DFT results

DFT-PBEsol gives orthorhombic SrCaMgPSb (space group Cmc2_1) a frequency of the lowest Γ-point optical mode (negative values denote imaginary frequencies) of 53.26 cm-1. HSE03 predicts that tetragonal LiCd2GaS4 (space group I-42m) (+3% (001) biaxial strain, out-of-plane dimension fixed) (remark: without LO-TO splitting) has a highest-frequency Γ mode without LO–TO splitting of 320 cm-1. r2SCAN+D3(BJ)-ATM gives tetragonal ScTaO4 (space group I4_1/a) a static relative permittivity of 47. MACE-MPA-0 (machine-learned potential) predicts that tetragonal AgCuHgSnS4 (space group I-4) (+1.5% (100) biaxial strain, out-of-plane dimension fixed) has an elastic strain energy of 3.546 meV atom⁻¹ and a mean biaxial stress (tension positive) of 1.553 GPa. DFT-PBEsol gives cubic HgPt3Al8 (space group Pm-3m) (remark: doubtful) a N(E) within ~0.4 eV of E_F of 0.401 states/eV per atom. mBJ gives CsBiS2 (space group R3m) a m_e* of 0.33 m0. WC gives rhombohedral AlBP2 (space group R3m) (under 2 GPa pressure) an atomic volume of 16 A^3/atom. DFT-r2SCAN gives triclinic ScPtF6 (space group P-1) a length of lattice vector a of 5.120 angstrom, a unit-cell parameter c of 5.553 angstrom, a ρ of 5.295 g/cm3 and a mean nearest-neighbor separation of 1.974 angstrom.